Calculated properties

At the r2SCAN+rVV10 level, As4Ca3In2 [Pnnm] shows a Pugh ratio (K/G) of 1.53, a P-wave velocity V_P of 4.52 km s⁻¹, a transverse speed of sound of 2.67 km s⁻¹, an average sound velocity of 2.96 km s⁻¹, a T_D of 299 K and a κ_L,min of 0.63 W m⁻¹ K⁻¹.